Calculated properties

We ran r2SCAN on tetragonal (P42/nmc) ZrO2 with Se on 1.56% of the anion sites (Zr32O63Se periodic cell, no epitaxial constraint, relaxed lattice) (remark: not checked against measurements; the tetragonal cell is distorted, and is tetragonal only on average; the cell is held, and may deform if free) and found that its average high-frequency dielectric constant ε∞ is 5.13.
When the gas-phase dissociation SbF2Cl⁻ → SbF2 + Cl⁻ is calculated with ωB97M-V//ωB97X-D3(BJ) (remark: not checked against measurements), the reaction energy for dissociation at 0 K is 1.46 eV.
We ran LAK on r2SCAN geometries on a Ga atom (bonded to 4 O; 2.84 Å from the defect) at interstitial H (charge -1; as H on metal; nearest metals Zn at 1.7 Å, Zn at 1.7 Å, Ga at 2.8 Å, Zn at 3.4 Å and Ga at 3.5 Å) in non-crystalline InGaZnO4 (remark: such values missed their lab check; a learned potential made the glass; usually not the lowest form at this charge; includes a lasting rearrangement of the glass) and found that its nuclear quadrupole coupling constant C_Q of ⁷¹Ga is 23.7 MHz.
We ran harmonic transition-state theory on rev-vdW-DF2 on the dissociation of adsorbed MoOBr into adsorbed MoBr and O on Mo(110) (remark: this method missed its lab check on barriers; further bonds break past the saddle) and found that its log₁₀ of the forward rate constant kf (s⁻¹) at 200 °C is 8.8, its log₁₀ of the forward rate constant kf (s⁻¹) at 300 °C is 9.4, its log₁₀ of the forward rate constant kf (s⁻¹) at 400 °C is 9.9 and its base-10 logarithm of the per-site reverse rate constant in s⁻¹ at 300 °C and unit coverages is 8.9.
We ran PBEsol on HSE06 geometries on interstitial Pt in beta-Si3N4 (space group P63/m) (charge +1, spin 1/2, about Ci symmetry, nucleus: Si with 4 N at 1.71 to 1.77 Å, 2.82 Å from the atom with the most spin, mean of 2 alike) (remark: the isotropic part lacks core polarization) and found that its ²⁹Si isotropic hf coupling (Axx + Ayy + Azz)/3 is 1.81 MHz and its axial spin-dipolar term b of the ²⁹Si A-tensor (A∥ = a_iso + 2b) is -0.51 MHz.
When the 5-cation-layer free-standing (110) slab of NaCl-type GaN (Fm-3m) (bare surfaces) is calculated with PBEsol on r2SCAN+rVV10 geometries (remark: not checked against measurements; unsure, as the film's gap is nearly or fully closed in r2SCAN+rVV10; it may have no barrier to the lower form; only metastable), the γ_surf (mean of both faces) is 2.0 J m-2, the energy referenced to the bulk hexagonal wurtzite (P63mc) crystal is 1513.9 meV per cation and the magnitude of the vacuum-level step across the film is 0.01 eV.
When Nb on Zn's site in wurtzite ZnO (space group P63mc) (charge +3, no free-carrier scattering, 1e20 defects/cm³) is calculated with r2SCAN + T-matrix and Boltzmann transport (remark: this method missed its lab check on dopants that give free carriers; the change in the bonds probably reaches beyond the atoms calculated; the longest shear waves are probably too slow), the mean phonon-defect scattering rate at 0.5 THz (mass perturbation only) is 0.0022 ns⁻¹ and the mean phonon-defect scattering rate at 1 THz (mass perturbation only) is 0.036 ns⁻¹.
We ran PBEsol on the band of the up-and-down vibration of H bonded to three Co (mixed with the in-plane vibration of H bonded to three Co; 16 modes per cell) on Co(0001), with a full layer of H in fcc hollows (0.8 nm² cell) (remark: not checked against measurements) and found that its surface-normal component of the infrared intensity per cell is 0.1 km/mol.
We ran PBE0-D3(BJ)//ωB97X-D3(BJ) on gaseous ZnEt2(NCMe) (name: (acetonitrile)diethylzinc) (remark: not checked against measurements; the ion is at best metastable; a dipole-bound anion wouldn't show in this basis) and found that its adiabatic electron affinity Eea is 0.05 eV.
When gaseous TeH(NEtMe) (name: (ethylmethylamido)hydridotellurium) is calculated with ωB97X-D3(BJ), the q_Hirshfeld(Te) is 0.12 e, the Hirshfeld charge on the terminal H atom bonded to the central Te is -0.02 e and the Hirshfeld fragment charge q(NEtMe) is -0.10 e.
When the etch step (*Si)2(*SiF)SiF + HF(g) → (*Si)2SiF2 + *SiHF (HF breaking the Si-Si dimer bond; doped with As; As in place of a subsurface Si, two bonds from the site) on Si(100)-(2×1), with one F on each dimer atom (1.18 nm² cell) is calculated with transition-state theory on r2SCAN+rVV10 (remark: this method missed its lab check on barriers; a state is metallic, and so sensitive to the k-mesh; for very heavy doping, and the dopant's effect is uncertain by about 0.1 eV), the log₁₀[r(1 Torr, 25 °C)/s⁻¹] for reaction from the gas phase (r per free site) is -15.8, the log₁₀[r(1 Torr, 250 °C)/s⁻¹] for reaction from the gas phase (r per free site) is -7.7, the log₁₀[r(1 Torr, 600 °C)/s⁻¹] for reaction from the gas phase (r per free site) is -3.2, the base-10 logarithm of the first-order rate constant in s⁻¹ for reaction of the adsorbed reactant at 25 °C is -13.0, the base-10 logarithm of the first-order rate constant in s⁻¹ for reaction of the adsorbed reactant at 250 °C is -2.1 and the base-10 logarithm of the first-order rate constant in s⁻¹ for reaction of the adsorbed reactant at 600 °C is 3.7.
We ran PBE0-D3(BJ) on gaseous MoO2Cl2(PH3) and found that its interatomic distance between the central molybdenum atom and the oxygen atom of the ligand is 1.674 angstrom, its shortest center-to-ligand Mo-Cl distance is 2.277 angstrom, its maximum centre–ligand Mo–Cl bond distance is 2.356 angstrom, its interatomic distance between the central molybdenum atom and the phosphorus atom of the ligand is 2.624 angstrom, its IAO atomic charge at the Mo centre is 1.50 e and its net atomic charge of the central molybdenum atom by Bader partitioning is 2.44 e.
When gaseous SiH2I (name: iodosilyl radical) is calculated with PBE0-D3(BJ)//ωB97X-D3(BJ) (remark: not checked against measurements), the VIE is 8.47 eV, the E(neutral) − E(anion) with both at the neutral equilibrium geometry is 1.32 eV, the adiabatic electron affinity Eea is 2.07 eV and the vertical detachment energy of the anion is 2.61 eV.
We ran PBE0-D3(BJ)//ωB97X-D3(BJ) on the W(C6H6)(CO) + CO dissociation channel of the isolated W(C6H6)(CO)2 molecule (remark: not checked against measurements) and found that its bond dissociation energy at 0 K is 2.63 eV.
When a hydroxyl's O at interstitial H (charge +1) in amorphous In-Ga-Zn-O (In:Ga:Zn = 3:1:1) is calculated with r2SCAN with a full core hole (remark: such values missed their lab check; a learned potential made the glass; some sites include a lasting rearrangement of the glass), the highest O K-edge XAS centroid among 16 sites (528–548 eV window, 1 eV broadening, aligned to the experimental peak of ZnO) is 539.57 eV, the site-to-site scatter of the normalized first moment of the O K-edge absorption spectrum (1σ, 16 sites) is 0.23 eV, the average defect-induced shift in the oxygen K-edge absorption onset over 16 sites, each referenced to the same atom without the defect is 1.91 eV, the defect-induced shift of the O K-edge XAS onset for the same atom (lowest of 16 sites) is 0.93 eV, the shift of the O K-edge absorption threshold with respect to the same atom in the absence of the defect, maximum across 16 sites is 2.43 eV and the O K-edge onset shift std. dev. (1σ, 16 sites) is 0.39 eV.
When a single As_Si defect 1.5 Å beneath the Si-terminated IrSi(011) surface (c > a > b cell setting) is calculated with rev-vdW-DF2, the height of the arsenic atom over the uppermost atoms of the pristine surface is -1.51 angstrom, the off-site displacement of As is 0.19 angstrom, the As–Ir NN distance is 2.49 angstrom, the As–Si NN distance is 2.67 angstrom, the QTAIM charge of As is 0.24 e and the greatest distance moved by a host atom is 0.27 angstrom.
We ran r2SCAN on interstitial H in amorphous In-Ga-Zn oxide (In:Ga:Zn = 4:1:1) (charge +1, as a hydroxyl whose O is bonded to Zn at 2.02 Å, In at 2.25 Å, In at 2.40 Å, with the next O 1.8 Å from H) (remark: a learned potential made the glass; this method's wavenumbers just missed their lab check) and found that its harmonic vibrational frequency of the O-H stretch is 3214 1/cm, its d(O–H) is 0.992 angstrom and its net atomic charge of H from Bader analysis is 0.61 e.
When the gas-phase reaction Fe(vtms)(CO)4 → Fe(CO)4 + SiMe3(vinyl) (vtms: vinyltrimethylsilane) is calculated with ωB97M-V//PBE0-D3(BJ) (remark: this method missed its lab check; unsure, as CCSD(T) disagrees; a ground state's spin is unsure), the BDE at 298 K is 113.7 kJ/mol, the ΔG (298 K, 1 bar) is 49 kJ/mol, the ΔG (500 K, 1 bar) is 3 kJ/mol and the ΔG (700 K, 1 bar) is -41 kJ/mol.
We ran ωB97M-V without VV10//ωB97X-D3(BJ) on gaseous ZnCl(OtBu) (name: (tert-butoxo)chlorozinc) (remark: not checked against measurements) and found that its α_iso (static, electronic) is 13.7 Å³.
We ran RPBE on Be2Hf (space group P6/mmm) (remark: not checked against measurements; the lattice has imaginary phonons at 295 K in one or more functionals) and found that its ballistic-limit conductance per cross-sectional area, current crossing the (0001) plane is 0.920 ×10¹⁵ S/m², its ballistic-limit conductance per cross-sectional area, current crossing the (10-10) plane is 0.716 ×10¹⁵ S/m², its ballistic-limit conductance per cross-sectional area, current crossing the (11-20) plane is 0.727 ×10¹⁵ S/m², its ballistic-limit conductance per cross-sectional area, current crossing the (10-11) plane is 0.869 ×10¹⁵ S/m² and its ballistic conductance per area, mean over all planes is 0.812 ×10¹⁵ S/m².
We ran r2SCAN+rVV10 on rescaled rev-vdW-DF2 geometries on In in place of one Al atom 1.1 Å below the Al-terminated Al3Ta(110) surface (remark: the same calculation in rev-vdW-DF2 missed its lab check on pure metals) and found that its E_form(In_Al) with respect to InH3(g) − 3/2 H2(g) and solid Al is -1.27 eV and its segregation energy E_seg with respect to the same type of site at a depth of 4.0 Å (negative if this site is favoured) is -0.47 eV.
We ran ωB97X-D3(BJ) on gaseous ScH(NHMe)2 (name: hydridobis(methylamido)scandium) and found that its q_Hirshfeld(Sc) is 0.69 e, its Hirshfeld charge on the terminal H atom bonded to the central Sc is -0.26 e and its Hirshfeld charge on each methylamido ligand is -0.21 e.
We ran LAK on r2SCAN geometries on an O atom (bonded to 4 In; 3.93 Å from the defect) at interstitial H (charge +1; as a hydroxyl; nearest metals Zn at 2.4 Å, Zn at 2.5 Å, Ga at 2.6 Å, In at 2.7 Å and In at 2.8 Å) in amorphous In-Ga-Zn-O (In:Ga:Zn = 4:2:3) (remark: such values missed their lab check; a learned potential made the glass; the sign means little, as η is near 1) and found that its ¹⁷O NMR quadrupolar coupling parameter C_Q is -2.23 MHz.
When the reaction Ti(Cp)* → Ti* + (Cp)* on Al-terminated γ-TiAl(110) is calculated with rev-vdW-DF2 (remark: this method puts whole depositions too far uphill), the surface reaction energy ΔE, each adsorbate in its own cell is 2.11 eV.
We ran LAK on r2SCAN geometries on a Ga atom (bonded to 5 O at 1.85 to 2.22 Å) in amorphous In-Ga-Zn-O (In:Ga:Zn = 2:2:1) (non-defective cell, melt-quench realization 5) (remark: such values missed their lab check; a learned potential made the glass) and found that its nuclear quadrupole coupling constant C_Q of ⁷¹Ga is -12.0 MHz.
When the aqueous cleavage of the Si-O bond of Si-OH at a corner of the cube Si8O12, whose other corners bear H (a cluster model of SiO2) by HF (associative attack at 1 molar etchant, with 3 more water molecules included explicitly) is calculated with B3LYP-D4/C-PCM (remark: this method missed its lab check), the free energy difference at 25 °C between the two points that fix the ωB97M-V barrier (upper minus lower) is 52.2 kJ/mol.
When a two-atom system of uncharged V and Ag in free space (lowest-lying electronic state obtained) is calculated with scalar-relativistic r2SCAN, the ε_HOMO(R = 2 Å) is -3.78 eV, the ε_HOMO(R = 2.2 Å) is -3.80 eV and the ε_HOMO(R = 2.4 Å) is -3.86 eV.
When a Hf atom (bonded to 8 O at 2.03 to 2.75 Å; 3.7 Å into the amorphous HfO2 from the interface) in a stack of amorphous HfO2 on an amorphous InGaZn4O7 substrate is calculated with HSE06 ΔSCF (remark: atoms' shifts narrowly missed their lab check; one small model of the interface; the frozen core made Hf's shifts 21% too large in test molecules), the Hf 4f chemical shift from the average binding energy in the bulk-like region of the amorphous HfO2 is 0.36 eV.
We ran PBEsol on r2SCAN geometries on a neutral nitrogen vacancy (VN) in TiN (space group Fm-3m) (remark: not checked against measurements) and found that its defect formation energy with N2 as the reference is 2.77 eV.
We ran optB88-vdW//rev-vdW-DF2 on CH2NH2* → CH2NH* + H* on Al/Ni-terminated NiAl(110) (remark: not checked against measurements) and found that its surface reaction energy ΔE, each adsorbate in its own cell is -0.01 eV.
When a surface Si atom (bonded to 4 O, and to O of the adsorbate; 1.5 Å below the adsorbate-free surface's top heavy atom) beside intact adsorbed butanal on SiO2 (amorphous, dried, strained and exposed Si, free OH: 1.4/nm²) (θ = 0.69 nm⁻²) is calculated with PBEsol ΔSCF on r2SCAN+rVV10 geometries (remark: its lab check passed, but had no case like this; one small patch, and a learned potential made the glass; the surface is metastable, as it has a lower form; at best metastable, as a reacted form is lower), the silicon 2p3/2 ionisation energy referred to the adsorbate-free surface's vacuum level after calibration against a single measured line is 109.25 eV and the ΔEB(Si 2p3/2) relative to the substrate line is 0.68 eV.
When a substrate-free ZrO2 film 3 cation layers thick, cut parallel to the (111) plane of the cubic Fm-3m crystal (clean slab with symmetry constraints) is calculated with r2SCAN on r2SCAN+rVV10 geometries (remark: not checked against measurements; keeps its phase only while its symmetry is held), the γ_surf (mean of both faces) is 1.0 J m-2, the E − E(bulk monoclinic P21/c) is 652.4 meV per cation and the magnitude of the vacuum-level step across the film is 0.00 eV.